First-principles data

| formula | symmetry | system | functional | remark | result |
|---|---|---|---|---|---|
| Ge3Si3N8 | R3 | -2.4% biaxial strain in the (10-10) plane | revPBE+D3(BJ) | doubtful | hole effective mass m_h* harmonically averaged over directions 1.406 m_e |
| LiNbO3-type LiTaO3 | - | - | PBE | doubtful | average electron effective mass 1.01 m_e |
| AlGaCdS4 | - | sheet | PET-OMAD-S (machine-learned potential) | - | E_form -0.67 eV atom⁻¹ |
| Bi3SbTe6 | - | sheet | r2SCAN | - | VBM depth below vacuum 5.42 eV |
| PtCoO2 | R-3m | - | PBE | - | mean atomic volume 10.5 Å3/atom |
| Cu3In2AlO6 | C2/m | - | RPBE | - | theoretical band gap 0.68 eV |
| TiS2 | P-3m1 | +3% biaxial strain in the (0001) plane, other dimensions held | LDA | - | avg. Fermi velocity v_F 2.819 10⁵ m/s; E(ε) − E(0) 18.44 meV/atom; mean in-plane stress (negative in compression) 5.390 GPa |
| WMoS4 | - | sheet, ε_biax = +1% in plane | PBE | - | theoretical band gap 1.49 eV |